{"formula": "beta-strontium disilicide", "sg": "I4_1/amd", "case": "Ba atom occupying a Sr lattice site, 1/10 substitution", "xc": "PBEsol", "mean density of states in a window of roughly ±0.4 eV centred on EF [states/eV per atom]": 0.296}
{"formula": "WSeTe", "sg": "P-6m2", "case": "Nb atom occupying a W lattice site (next to 6 Te), -0.5% biaxial strain in the (0001) plane, 1/8 doping", "xc": "PET-MAD-S 1.6 (machine-learned potential)", "remark": "doubtful: it includes the strain energy of another functional's geometry", "substitution energy [eV]": -1.37}
{"formula": "HfO2", "sg": "Pca21", "xc": "LDA", "remark": "doubtful: it includes the strain energy of another functional's geometry", "formation enthalpy [eV per atom]": -3.87, "expt.": "HfO2 (phase not stated): formation enthalpy = -271 kcal/mol (298 K)"}
{"formula": "TiIrO4", "sg": "Cmmm", "xc": "MACE-MPA-0 (machine-learned potential)", "lowest zone-centre optic mode frequency (negative when imaginary) [cm^-1]": -174.4}
{"formula": "alpha-MoO3", "sg": "Pnma", "case": "sheet, 1 layer", "xc": "rev-vdW-DF2", "conduction band minimum below the vacuum level [eV]": 7.02, "expt.": "MoO3 (Pnma): electron affinity = 6.4 eV"}
{"formula": "ordered ZnTe0.5Se0.5", "sg": "P-4m2", "xc": "r2SCAN", "computed largest eigenvalue gap in the neighborhood of the Fermi level [eV]": 1.471, "computed energy of the lowest unoccupied state relative to the highest occupied state [eV]": 1.471, "expt.": "ZnTe0.5Se0.5 (alloy, F-43m): band gap = 2.3 eV"}
{"formula": "Si4CGe3", "sg": "Amm2", "case": "neutral interstitial Ge, 32-atom simulation cell", "xc": "PBE", "mean density of states in a window of roughly ±0.4 eV centred on EF [states/eV per atom]": 0.123}
{"formula": "CoPd", "sg": "R-3m", "xc": "PBE", "net magnetization [μ_B/atom]": 1.10, "expt.": "CoPd (phase not stated): saturation moment per atom = 1.16 μB"}
{"formula": "Ti3CN2", "sg": "I4/mmm", "xc": "r2SCAN", "a [Å]": 3.014, "cell parameter along the c axis [Å]": 12.85, "density ρ [g/cm3]": 5.225, "average nearest-neighbor distance [Å]": 2.121, "shortest interatomic distance [Å]": 2.111}
{"formula": "Ru2Cu3Al5", "sg": "C2/m", "case": "(110)-oriented surface, 7.9-Å-thick slab", "xc": "PBEsol", "mean density of states in a window of roughly ±0.2 eV centred on EF [states/eV per atom]": 0.372}
{"formula": "nickel monosilicide (NiSi)", "case": "slab model of the (100) surface, approx. thickness 10 Å, Ge instead of the outermost Si", "xc": "PBE", "vacuum work function [eV]": 4.65}
{"formula": "CuAuIn2", "sg": "Cmmm", "xc": "SevenNet-0 (machine-learned potential)", "Debye temperature ΘD from the average sound velocity [K]": 144.9}
{"formula": "InGaTe2", "case": "neutral Te vacancy (next to 3 Ga) in a sheet, 36-atom cell", "xc": "PBEsol", "ionization potential (IP) [eV]": 5.21}
{"formula": "α-LiH2N", "case": "C atom occupying a N lattice site, x_C = 25%", "xc": "PBEsol", "total spin moment per cell [Bohr magnetons]": 1}
{"formula": "CaGe", "sg": "Cmcm", "xc": "LDA", "remark": "doubtful", "⟨vF⟩ [10⁵ m/s]": 3.787}
{"formula": "Sc3In2Ga3", "sg": "P-6m2", "xc": "LDA", "a [Å]": 6.309, "cell parameter along the c axis [Å]": 4.580}
{"formula": "Ga5Al2PAs6", "sg": "Cm", "xc": "PBE", "computed largest eigenvalue gap in the neighborhood of the Fermi level [eV]": 0.629, "computed energy of the lowest unoccupied state relative to the highest occupied state [eV]": 0.629}
{"formula": "Ta3Cu", "sg": "Pm-3m", "case": "(111) surface, 4.6 Å film", "xc": "PBEsol", "mean density of states in a window of roughly ±0.2 eV centred on EF [states/eV per atom]": 1.361}
{"formula": "HfTa2C3", "sg": "Immm", "case": "neutral vacancy on the Hf sublattice, 30-atom supercell, elemental reference states", "xc": "r2SCAN", "defect formation energy [eV]": 5.34}
{"formula": "ordered Ga0.5Al0.5N", "sg": "C222", "case": "neutral antisite Ga on the Al sublattice, -1.5% equibiaxial strain in (110) ∥ cubic {100}, supercell size: 32 atoms", "xc": "PBEsol", "average outward relaxation of the first-neighbor shell around the defect [Å]": 0.047, "maximum host-atom displacement Δr_max [Å]": 0.047}
{"formula": "ordered Ga0.2Al0.8P", "sg": "I-4", "xc": "HSE06@PBE", "computed minimum direct energy gap [eV]": 2.812}
{"formula": "PtSeTe", "sg": "P3m1", "case": "Br atom occupying a Se lattice site, 1/9 substitution", "xc": "rVV10", "remark": "doubtful: it includes the strain energy of another functional's geometry", "substitution energy [eV]": -0.10}
{"formula": "boron phosphide (BP)", "case": "O atom occupying a P lattice site in a sheet, 1/16 substitution", "xc": "PBEsol", "ionization potential (IP) [eV]": 4.18}
{"formula": "Pb2Si4C5Ge", "sg": "Cm", "xc": "LAK", "mean density of states in a window of roughly ±0.4 eV centred on EF [states/eV per atom]": 0.056}
{"formula": "WC-type NbN", "sg": "P-6m2", "xc": "rev-vdW-DF2", "mean density of states in a window of roughly ±0.4 eV centred on EF [states/eV per atom]": 0.126}
{"formula": "Mn2Au5", "sg": "C2/m", "xc": "LDA", "mean density of states in a window of roughly ±0.2 eV centred on EF [states/eV per atom]": 0.361, "spin polarisation near the Fermi level [%]": -18.66, "largest on-site spin moment [Bohr magnetons]": 3.882}
{"formula": "NbS2", "sg": "P42/mnm", "case": "(001) surface, 8.2 Å film", "xc": "PBEsol", "vacuum work function [eV]": 4.79}
{"formula": "ScGe2SbS5", "sg": "P3m1", "case": "free-standing 2D crystal, number of layers: 1", "xc": "rVV10", "computed minimum direct energy gap [eV]": 0.961}
{"formula": "Zr2VN3", "sg": "P-3m1", "case": "(10-10)-oriented surface, 10.9-Å-thick slab", "xc": "PET-OMat-S (machine-learned potential)", "surface formation energy [J/m2]": 2.13}
{"formula": "SrZrAl2Ge2", "sg": "Imm2", "xc": "PET-OMAD-S (machine-learned potential)", "bulk elastic modulus [GPa]": 76}
{"formula": "zincblende gallium antimonide", "case": "(110)-oriented surface, 8.6-Å-thick slab", "xc": "HSE06", "conduction band minimum below the vacuum level [eV]": 3.74, "expt.": "electron affinity = 4.06 eV (single crystal, (110) face, photoelectric threshold minus gap)"}
{"formula": "In2PAs", "sg": "I-42d", "xc": "PBE", "computed band gap [eV]": 0.00}